First-principles data

Compound; Case; Method; Remark; Result
amorphous SiO2 with 4.1 Si-CH3 per nm²; "C atom (in C6H10; bonded to 2 C, and to Si of the surface) of reacted 3-hexyne (turned into C7H13 (with CH3 from the slab, on Si)), coverage 0.69 per nm²"; r2SCAN+rVV10; "one small patch, and a learned potential made the glass; other products may be lower"; "shortest bond length C-C 1.35 Å; longest bond length C-C 1.53 Å; bond length C-Si (to the surface) 1.84 Å; height above the adsorbate-free surface's top heavy atom -0.4 Å"
gaseous pivalic acid (tBuCOOH); C atom (bonded to 4 C), gas phase, single molecule; r2SCAN+rVV10; -; "shortest bond length C-C 1.52 Å; longest bond length C-C 1.54 Å"